First-principles data

Crystal & Symmetry & Case & Method & Wavenumber of the lowest-lying optical phonon at the Brillouin zone centre (negative if imaginary) [cm⁻¹] \\
\hline
tetragonal Sc$_2$InYN$_4$ & P4/mmm & - & GGA-PBEsol & 99.36 \\
trigonal ordered Ga$_{0.75}$Al$_{0.25}$P$_{0.875}$As$_{0.125}$ & P3m1 & - & PET-OMat-S (machine-learned potential) & 37.27 \\
Mg2CdZnO4 & P4/mmm & -1.5% biaxial strain in the (001) plane & SevenNet-l3i5 (machine-learned potential) & 82.77 \\
MnPtNiIn & F-43m & - & PET-OMat-S (machine-learned potential) & 100.1 \\